r²SCAN with HSE06 band edges predicts that a nitrogen monovacancy (V_N) in L-FMg2N (remark: further charges may be stable) has a (2+/3+) thermodynamic transition level above the valence band edge of 0.63 eV, a (2+/3+) thermodynamic transition level below the conduction band edge of 2.97 eV, a (+/2+) thermodynamic transition level above the valence band edge of 1.24 eV, a (+/2+) thermodynamic transition level below the conduction band edge of 2.36 eV, a (0/+) thermodynamic transition level above the valence band edge of 3.56 eV and a donor ionization energy (0/+) of 0.04 eV.
DFT-HSE06 predicts that interstitial tellurium (Te_i) in CdTe has a (+/2+) thermodynamic transition level above the valence band edge of 0.10 eV, a (+/2+) thermodynamic transition level below the conduction band edge of 1.47 eV, a (0/+) thermodynamic transition level above the valence band edge of 0.37 eV and a donor ionization energy (0/+) of 1.20 eV.
DFT-HSE06 gives interstitial niobium (Nb_i) in tetragonal scheelite LuNbO4 a (4+/5+) thermodynamic transition level above the valence band edge of 2.98 eV, a (4+/5+) thermodynamic transition level below the conduction band edge of 2.37 eV, a (3+/4+) thermodynamic transition level above the valence band edge of 3.14 eV, a (3+/4+) thermodynamic transition level below the conduction band edge of 2.21 eV, a (2+/3+) thermodynamic transition level above the valence band edge of 3.21 eV and a (2+/3+) thermodynamic transition level below the conduction band edge of 2.14 eV.
DD-RSH-CAM gives an indium antisite on the yttrium site (In_Y) in In3S6Y [No. 11] a (0/2+) thermodynamic transition level above the valence band edge of 0.91 eV, a (0/2+) thermodynamic transition level below the conduction band edge of 1.25 eV, an acceptor ionization energy (-/0) of 1.57 eV, a (-/0) thermodynamic transition level below the conduction band edge of 0.59 eV, a (2-/-) thermodynamic transition level above the valence band edge of 1.77 eV and a (2-/-) thermodynamic transition level below the conduction band edge of 0.39 eV.
r²SCAN with HSE06 band edges gives an oxygen monovacancy (V_O) in monoclinic BaO5Si2 (reduced coordinates (0, 0.77, 0.25), position 4e) (remark: further charges may be stable) a (0/2+) thermodynamic transition level above the valence band edge of 3.69 eV and a (0/2+) thermodynamic transition level below the conduction band edge of 2.88 eV.
DD-RSH-CAM gives Li on Zn's site in Sr2ZnS3 [Pnma] a (-/+) thermodynamic transition level above the valence band edge of 1.00 eV and a (-/+) thermodynamic transition level below the conduction band edge of 3.07 eV.
DFT-HSE06 predicts that oxygen-site chlorine (Cl_O) in Bi12GeO20 [No. 197] (8c site (0.3, 0.3, 0.3)) (remark: further charges may be stable) has a (0/+) thermodynamic transition level above the valence band edge of 3.61 eV and a donor ionization energy (0/+) of 0.01 eV.
DFT-r2SCAN predicts that an oxygen monovacancy adjacent to oxygen-site carbon (V_O–C_O) in β-Ga2O3 has a (0/2+) thermodynamic transition level above the valence band edge of 1.87 eV and a (2-/0) thermodynamic transition level above the valence band edge of 2.80 eV.
DFT-HSE06 predicts that O on As's site in chalcopyrite MgSnAs2 [I-42d] has a (0/+) thermodynamic transition level above the valence band edge of 0.32 eV, a donor ionization energy (0/+) of 0.98 eV, an acceptor ionization energy (-/0) of 0.86 eV and a (-/0) thermodynamic transition level below the conduction band edge of 0.44 eV.
DFT-HSE06 predicts that a tin monovacancy (V_Sn) in K3PaS6Sn2 [No. 12] has a (2-/0) thermodynamic transition level above the valence band edge of 0.40 eV and a (2-/0) thermodynamic transition level below the conduction band edge of 1.66 eV.
DFT-r2SCAN gives the fluorine interstitial adjacent to hafnium-site tin (F_i–Sn_Hf) in monoclinic HfO2 (remark: Sn_Hf–F_i(+1) can rearrange into a lower defect; Sn_Hf–F_i(+1) is lower with its parts further apart; Sn_Hf–F_i can rearrange into a lower defect) a (0/+) thermodynamic transition level above the valence band edge of -0.02 eV.
r²SCAN+rVV10 with HSE06 band edges gives cadmium-site manganese (Mn_Cd) in CdCl3Rb [No. 62] a (+/2+) thermodynamic transition level above the valence band edge of 0.47 eV, a (+/2+) thermodynamic transition level below the conduction band edge of 4.65 eV, a (0/+) thermodynamic transition level above the valence band edge of 1.42 eV and a donor ionization energy (0/+) of 3.69 eV.
DD-RSH-CAM predicts that interstitial Pb in PbTeO3 [P41] has a (2+/4+) thermodynamic transition level above the valence band edge of 1.60 eV, a (2+/4+) thermodynamic transition level below the conduction band edge of 2.99 eV, a (0/2+) thermodynamic transition level above the valence band edge of 3.40 eV, a (0/2+) thermodynamic transition level below the conduction band edge of 1.19 eV, an acceptor ionization energy (-/0) of 3.96 eV and a (-/0) thermodynamic transition level below the conduction band edge of 0.63 eV.
DFT-HSE06 predicts that an yttrium monovacancy (V_Y) in perovskite GaO3Y has a (3-/+) thermodynamic transition level above the valence band edge of 1.80 eV and a (3-/+) thermodynamic transition level below the conduction band edge of 4.02 eV.
DD-RSH-CAM predicts that a selenium monovacancy (V_Se) in alpha-GeSe [No. 62] has a (0/2+) thermodynamic transition level above the valence band edge of 0.53 eV and a (0/2+) thermodynamic transition level below the conduction band edge of 0.81 eV.
DFT-HSE06 predicts that an oxygen monovacancy adjacent to oxygen-site fluorine (V_O–F_O) in bixbyite In2O3 [No. 206] has a (2+/3+) thermodynamic transition level above the valence band edge of 2.16 eV, a (2+/3+) thermodynamic transition level below the conduction band edge of 0.44 eV, a (+/2+) thermodynamic transition level above the valence band edge of 2.26 eV and a (+/2+) thermodynamic transition level below the conduction band edge of 0.34 eV.